r²SCAN+U run on AgMnVO₄ (space group Pnma, #62) finished: formation energy per atom = -1.9 eV/atom
r2SCAN meta-GGA run on Ta₄₄VB₉₀ (space group C2/m, #12) finished: formation energy per atom = -0.7 eV/atom
r²SCAN+rVV10 run on HgCd2Te2Se (space group I-4m2) finished: formation energy per atom = -0.5 eV/atom
r²SCAN+rVV10 run on CdGaSbTe (space group I2₁2₁2₁, #24) finished: formation energy per atom = -0.3 eV/atom
r²SCAN+rVV10 run on CsZr₂Cl₉ (space group P2/c, #13) finished: formation energy per atom = -2.3 eV/atom
HSE06 hybrid DFT run on Zn2As2O7 (space group C2/m) finished: formation energy per atom = -1.4 eV/atom
r2SCAN meta-GGA run on La3BiO7 (space group Cmcm) finished: formation energy per atom = -2.9 eV/atom
r2SCAN meta-GGA run on Ba₂AgCd (space group Amm2, #38) finished: formation energy per atom = -0.3 eV/atom
r2SCAN meta-GGA run on Mg3TaIr4 (space group Im-3m) finished: formation energy per atom = -0.6 eV/atom
r2SCAN meta-GGA run on ScPt6Sb (space group P4/mmm) finished: formation energy per atom = -0.7 eV/atom
HSEsol run on Ag₈Cd₁₅Ga₈SnS₃₂ (space group P1, #1) finished: formation energy per atom = -0.7 eV/atom
HSE06+D3 run on BiTe₇S₁₆ (space group R-3m, #166) finished: formation energy per atom = 0.1 eV/atom
r2SCAN meta-GGA run on FeGa₄Al (space group I4/mcm, #140) finished: formation energy per atom = 0.0 eV/atom
r²SCAN+rVV10 run on GeTe (space group Cmc2₁, #36) finished: formation energy per atom = 0.0 eV/atom [measured: GeTe (R3m): formation enthalpy -33.5 kJ/mol, or -0.174 eV/atom]
HSE06 hybrid DFT run on Fe₁₁Ti₅O₂₄ (space group P1, #1) finished: formation energy per atom = -2.2 eV/atom
r2SCAN meta-GGA run on UAuGa₅ (space group P4/mmm, #123) finished: formation energy per atom = -0.3 eV/atom